Calculated properties

Formula & Symmetry & Case & Method & Strain perpendicular to the (0001) plane [%] \\
\hline
Ca2NBr & R-3m & +0.75% biaxial strain in the (0001) plane & DFT (PBEsol) & -0.392 \\
1T-hafnium(IV) selenide & P$\bar{3}$m1, no. 164 & biaxially strained by -1.5% in the (0001) plane & PBE+D3(BJ) & 0.558 \\
trigonal Ti$_{2}$Nb$_{3}$VN$_{6}$ & P3m1, no. 156 & biaxially strained by +1% in the (0001) plane & DFT (PBEsol) & -1.001 \\
trigonal NbWS$_{3}$Se & P3m1, no. 156 & biaxially strained by +2% in the (0001) plane & PBE+D3(BJ) & -0.567 \\
rhombohedral tetraaluminium tricarbide & - & biaxially strained by +0.8% in the (0001) plane & DFT (PBE) & -0.233 \\
3R-molybdenum(IV) sulfide & - & biaxially strained by +2.25% in the (0001) plane & PBE+D3(BJ) & -1.181 \\
rhombohedral ordered Ta$_{0.5}$Nb$_{0.5}$C & R$\bar{3}$m, no. 166 & biaxially strained by -1% in the (0001) plane & DFT-LDA & 0.764 \\
PbCaTi2O6 & R3m & -3% biaxial strain in the (0001) plane & DFT (PBEsol) & 2.336 \\